compound	symmetry	theory	highest spin moment in any atom-centred sphere [μ_B]
La10Ru2Br15	P-1, No. 2	r2SCAN+rVV10	0.27
MnPd2Te3	C2/m, No. 12	DFT-r2SCAN	4.01